Simulation summary

r²SCAN+rVV10 predicts that P42/nmc tetragonal ZrO2 containing 6.25% magnesium and 6.25% tungsten on the metal sites (stress-free, one quasi-random Zr28Mg2W2O64 cell) (remark: the tetragonal cell is distorted, and is tetragonal only on average) has a theoretical density of 6.134 g/cm3 and an effective frequency of the polar lattice vibrations of 220 cm⁻¹.